{"compound": "solid Cr(C15H39N4Si3) (C15H39N4Si3 has SMILES C[Si](C)(C)[N-]CCN(CC[N-][Si](C)(C)C)CC[N-][Si](C)(C)C)", "system": "molecular crystal, space group P21/c, 4 formula units per primitive cell", "method": "PBE0-D4//rev-vdW-DF2", "remark": "the same calculation in rev-vdW-DF2 missed its lab check on differences between like compounds", "static sublimation energy (no vibrations) [kJ/mol]": 100.9, "sublimation enthalpy at 298 K (estimated as the static energy minus 2RT) [kJ/mol]": 95.9, "D4 dispersion part of the static sublimation energy [kJ/mol]": 130.7}
{"compound": "the reaction MoCp(CO)2(NO)* → MoCp(CO)2* + NO* on Mo(111)", "method": "harmonic transition-state theory on r2SCAN+rVV10//rev-vdW-DF2", "remark": "the same calculation in rev-vdW-DF2 missed its lab check on barriers; an adsorbate's ring lies on the surface, and has nearly left its metal; it probably has a faster way to split", "log10 of the forward rate constant in s⁻¹ (200 °C)": 11.2, "log10 of the forward rate constant in s⁻¹ (300 °C)": 11.5, "log10 of the forward rate constant in s⁻¹ (400 °C)": 11.7}
{"compound": "ordered ZnSe0.25S0.75", "space_group": "P-43m", "system": "Si substituting for S, an ordered alloy", "method": "HSE06", "distance from the Si atom to its nearest neighbour, S (charge +4) [Å]": 2.27, "displacement of the Si atom from the lattice site (charge +4) [Å]": 1.99, "distance from the Si atom to its nearest neighbour, S (charge +2) [Å]": 2.25, "displacement of the Si atom from the lattice site (charge +2) [Å]": 1.34, "distance from the Si atom to its nearest neighbour, Zn (charge 0) [Å]": 2.43, "displacement of the Si atom from the lattice site (charge 0) [Å]": 0.00}
{"compound": "perovskite KTaO3", "system": "(111) film at 0% biaxial strain, space group Pm-3m, pseudocubic axes a ≤ b ≤ c, single domain at 0 K and fixed strain", "method": "LDA", "remark": "the same calculation in r2SCAN+rVV10 missed its lab check; the soft mode is very sensitive to the pseudopotentials", "lowest principal static permittivity": 157, "middle principal static permittivity": 160, "highest principal static permittivity": 160}